First-principles data

monoclinic Mg3O2S [C2/m] / r²SCAN+rVV10 / density: 2.77 g/cm³ / energy above competing phases: 76 meV/atom / cohesive energy: 4.88 eV/atom
cubic TlAs [F-43m] / r²SCAN+rVV10 / density: 7.67 g/cm³ / energy above competing phases: 112 meV/atom / cohesive energy: 2.61 eV/atom / states at Fermi level: 0.02 per eV per atom
monoclinic Ba3Sb2P4 [P2_1/c] / r2SCAN / density: 4.61 g/cm³ / energy above competing phases: 63 meV/atom / cohesive energy: 3.66 eV/atom
tetragonal Ru2Si3 [P-4c2], no spin / r2SCAN / density: 6.92 g/cm³ / cohesive energy: 5.92 eV/atom; vs measured: Ru2Si3 (tetragonal, P-4c2): density = 6.96 g/cm³ (300 K)